compound & system & theory & remark & ¹¹⁵In NQCC (C_Q) [MHz] & electric-field-gradient (EFG) asymmetry η \\
\hline
amorphous In-Ga oxide (In:Ga = 2:1) & In atom (bonded to 6 O at 2.09 to 2.65 Å), defect-free, quenched sample 3 & r²SCAN & such values missed their lab check, which had only other elements; a learned potential made the glass & -184 & 0.88 \\